DFT results

| Compound | Space group | System | Method | Remark | Result |
|---|---|---|---|---|---|
| HfNi2Si2 | No. 139 | Ge substituting for Ni, on 1 of 10 sublattice sites | HSE03 | - | DOS within ~0.4 eV of EF 0.283 states/eV per atom |
| Sc4Rh2Ga | R-3m | (0001) surface, 7.3 Å film | DFT (PBEsol) | - | surface energy γ 1.11 J/m2 |
| NbGa | No. 141 | (110) face, 7.7-Å-thick slab | DFT (PBEsol) | - | WF 4.60 eV |
| LuCuPbSe3 | No. 63 | - | WC | - | volume per atom 22.9 Å^3/atom |
| Cr3Co | No. 63 | - | PET-OMat-S (machine-learned potential) | without LO-TO splitting | highest phonon wavenumber at q = 0 (without LO–TO splitting) 316 1/cm |
| V2CGe | P63/mmc | (11-20) surface, 7.4 Å film | r2SCAN meta-GGA | - | WF 4.17 eV |
| SrRh2Zn2 | No. 139 | - | DFT (PBEsol) | without LO-TO splitting | highest phonon wavenumber at q = 0 (without LO–TO splitting) 224 1/cm |
| CsRbVF2Br4 | I-4m2 | - | MACE-MPA-0+D3(BJ) (machine-learned potential) | doubtful: it relaxed to a cell whose proportions differ from the given one's by over 8% | volume per atom 31.2 Å^3/atom |
| Al6PAs5 | No. 5 | (100) face, 17.9-Å-thick slab | vdW-DF-cx | - | electron affinity 4.34 eV |
| Hf3TiSe8 | No. 164 | neutral interstitial Ti, 36-atom supercell, referenced to the pure elements | BEEF-vdW | doubtful: it includes the strain energy of another functional's geometry | formation enthalpy -0.45 eV |
| Sc3Zr | No. 194 | (0001) face, 7.6-Å-thick slab | r²SCAN+D3(BJ)-ATM | - | surface energy γ 1.59 J/m2 |
| Cs2MnBr6 | Fm-3m | (110) surface, 11.2 Å film | HISS | - | electron affinity 6.04 eV |